We ran ωB97M-V//ωB97X-D3(BJ) on the complex of MoH(O)Cl2 with Al(CH3)2Cl formed when MoOCl3 and AlH(CH3)2 exchange ligands in the gas phase (spin-1/2 state) (remark: not checked against measurements) and found that its enthalpy at 298 K relative to the separated reactants is -200.9 kJ/mol.
When an intermediate complex in the ligand exchange WCl5 + AlH3 → WHCl4 + AlH2Cl in the gas phase (doublet, with both the old and the new bonds, off the path) is calculated with PBE0-D3(BJ)//ωB97X-D3(BJ) (ωB97X-V for some structures) (remark: not checked against measurements; strong spin-orbit coupling is left out), the enthalpy at 298 K relative to the separated reactants is -148.4 kJ/mol.
When the CH3OH···SiCl(OSiH3)3 product complex formed from HCl and Si(OCH3)(OSiH3)3 in the gas phase (singlet; second reactant: a molecular model of a methoxy group; surface modeled: silica) is calculated with ωB97M-V//ωB97X-D3(BJ) (remark: not checked against measurements), the enthalpy at 298 K relative to the separated reactants is -9.6 kJ/mol.
We ran PBE0-D3(BJ)//ωB97X-D3(BJ) on the reactant complex of the gas-phase abstraction ScCl3 + CH3 → ScCl2 + CH3Cl (doublet) (remark: not checked against measurements) and found that its enthalpy at 298 K relative to the separated reactants is -53.9 kJ/mol.
We ran r²SCAN-D4//ωB97X-D3(BJ) on an intermediate of the gas-phase ligand exchange Ti(N(CH3)2)2Cl2 + AlH3 → TiH(N(CH3)2)Cl2 + AlH2(N(CH3)2) (S = 0, new bonds formed and old bonds not yet broken) (remark: not checked against measurements) and found that its enthalpy at 298 K relative to the separated reactants is -131.9 kJ/mol.
When an intermediate of the gas-phase ligand exchange WF6 + Al(N(CH3)2)3 → W(N(CH3)2)F5 + Al(N(CH3)2)2F (S = 0, new bonds formed and old bonds not yet broken) is calculated with ωB97M-V//ωB97X-D3(BJ) (remark: not checked against measurements), the enthalpy at 298 K relative to the separated reactants is -120.4 kJ/mol.
We ran PW6B95-D3(BJ)//ωB97X-D3(BJ) on the association complex formed by Ga(CH3)3 and AlH(CH3)2 in the gas phase before they exchange ligands to yield GaH(CH3)2 and Al(CH3)3 (singlet state) (remark: not checked against measurements) and found that its enthalpy at 298 K relative to the separated reactants is -61.9 kJ/mol.
We ran r²SCAN-D4//ωB97X-D3(BJ) on the reactant complex of the gas-phase ligand exchange Pt(CH3)3Cp + AlH3 → PtH(CH3)2Cp + AlH2(CH3) (singlet state) (remark: not checked against measurements) and found that its enthalpy at 298 K relative to the separated reactants is -91.5 kJ/mol.
When the reactant complex of the gas-phase abstraction NbCl5 + SiCl3 → NbCl4 + SiCl4 (doublet) is calculated with PW6B95-D3(BJ)//ωB97X-D3(BJ) (remark: not checked against measurements), the enthalpy at 298 K relative to the separated reactants is -22.0 kJ/mol.
When the product complex of the gas-phase silylation Ni(CH2CHCH2)Cp + Si2H6 → Ni(SiH3)Cp + SiH3CH2CHCH2 (singlet state) is calculated with PW6B95-D3(BJ)//ωB97X-D3(BJ) (remark: not checked against measurements), the enthalpy at 298 K relative to the separated reactants is -57.1 kJ/mol.
When the pre-reaction complex of the gas-phase protolysis SnCl2 + HCOOH → Sn(HCOO)Cl + HCl (singlet state) is calculated with PBE0-D3(BJ)//ωB97X-D3(BJ) (remark: not checked against measurements), the enthalpy at 298 K relative to the separated reactants is -81.0 kJ/mol.
We ran r²SCAN-D4//ωB97X-D3(BJ) on an intermediate of the gas-phase ligand exchange Ni(CH2CHCH2)Cp + AlH3 → NiHCp + AlH2(CH2CHCH2) (S = 0, new bonds formed and old bonds not yet broken) (remark: not checked against measurements) and found that its enthalpy at 298 K relative to the separated reactants is -102.2 kJ/mol.
We ran r²SCAN-D4//ωB97X-D3(BJ) on the product complex of the gas-phase abstraction TaCl5 + SiH3 → TaCl4 + SiH3Cl (doublet) (remark: not checked against measurements; strong spin-orbit coupling is left out) and found that its enthalpy at 298 K relative to the separated reactants is -90.7 kJ/mol.
When the association complex formed by NbBr5 and Al(CH3)3 in the gas phase before they exchange ligands to yield Nb(CH3)Br4 and Al(CH3)2Br (singlet state) is calculated with ωB97M-V//ωB97X-D3(BJ) (remark: not checked against measurements), the enthalpy at 298 K relative to the separated reactants is -29.0 kJ/mol.
When the association complex formed by GaF3 and Si2H6 in the gas phase before they exchange ligands to yield GaHF2 and SiH3SiH2F (singlet state) is calculated with PW6B95-D3(BJ)//ωB97X-D3(BJ) (remark: not checked against measurements), the enthalpy at 298 K relative to the separated reactants is -40.4 kJ/mol.
When an intermediate of the gas-phase reaction Ru(C2H5)Cp(CO)2 + B(OH)(OSiH3)2 → Ru(OB(OSiH3)2)Cp(CO)2 + C2H6 (singlet, whose only reacting bonds are the old Ru-C and the new H-C; second reactant: a molecular model of boron's hydroxyl; surface modeled: silica) is calculated with PW6B95-D3(BJ)//ωB97X-D3(BJ) (remark: not checked against measurements), the enthalpy at 298 K relative to the separated reactants is 143.4 kJ/mol.
When an intermediate of the gas-phase ligand exchange Mo(CH2CHCH2)Cp(CO)2 + BH3 → MoHCp(CO)2 + BH2CH2CHCH2 (S = 0, new bonds formed and old bonds not yet broken) is calculated with ωB97M-V//ωB97X-D3(BJ) (remark: not checked against measurements), the enthalpy at 298 K relative to the separated reactants is -58.5 kJ/mol.
When the reactant complex of the gas-phase reaction Al(CH3CH(CH3)O)(CH3)2 + SiCl(OSiH3)3 → Al(CH3)2Cl + Si(OSiH3)3(OCH(CH3)2) (singlet; second reactant: a molecular model of a chloride; surface modeled: silica) is calculated with PBE0-D3(BJ)//ωB97X-D3(BJ) (remark: not checked against measurements), the enthalpy at 298 K relative to the separated reactants is -105.0 kJ/mol.
We ran r²SCAN-D4//ωB97X-D3(BJ) on the complex of RhH(CH2CHCH2)2 with Si(CH2CHCH2)(CH3)3 formed when Rh(CH2CHCH2)3 and SiH(CH3)3 exchange ligands in the gas phase (singlet state) (remark: not checked against measurements) and found that its enthalpy at 298 K relative to the separated reactants is -23.6 kJ/mol.
We ran PBE0-D3(BJ)//ωB97X-D3(BJ) on the reactant complex (RC) for MoOF4 + Si(OH)(OSiH3)3 → MoO(OH)F3 + SiF(OSiH3)3 in the gas phase (singlet; second reactant: a molecular model of a lone silanol; surface modeled: silica) (remark: not checked against measurements) and found that its enthalpy at 298 K relative to the separated reactants is -69.5 kJ/mol.
We ran ωB97M-V//ωB97X-D3(BJ) on an intermediate of the gas-phase ligand exchange Mo(N(CH3)2)4 + SiH2Cl2 → Mo(N(CH3)2)3Cl + SiH2ClN(CH3)2 (2S+1 = 1, bonds present: old and new, off-path structure) (remark: not checked against measurements) and found that its enthalpy at 298 K relative to the separated reactants is -27.7 kJ/mol.
When the reactant complex of the gas-phase reaction Ru(cyclo[CHCHCHCHN])(EtCp) + C6H5OH → Ru(OC6H5)(EtCp) + cyclo[CHCHCHCHNH] (singlet; second reactant: a molecular model of a phenolic hydroxyl; surface modeled: an oxidised carbon mask, or a resist) is calculated with ωB97M-V//ωB97X-D3(BJ) (remark: not checked against measurements), the enthalpy at 298 K relative to the separated reactants is -52.1 kJ/mol.
We ran ωB97M-V//ωB97X-D3(BJ) on the reactant complex of the gas-phase reaction Mo(cyclo[CH2CHCHCHCHCHCH])(CO)2 + B(OH)(OSiH3)2 → MoH(cyclo[CH2CHCHCHCHCHCH])(OB(OSiH3)2)(CO)2 (singlet; second reactant: a molecular model of boron's hydroxyl; surface modeled: silica) (remark: not checked against measurements) and found that its enthalpy at 298 K relative to the separated reactants is -113.4 kJ/mol.
We ran ωB97M-V//ωB97X-D3(BJ) on an intermediate of the gas-phase ligand exchange MoF6 + AlH3 → MoHF5 + AlH2F (singlet, with both the old and the new bonds) (remark: not checked against measurements) and found that its enthalpy at 298 K relative to the separated reactants is -105.5 kJ/mol.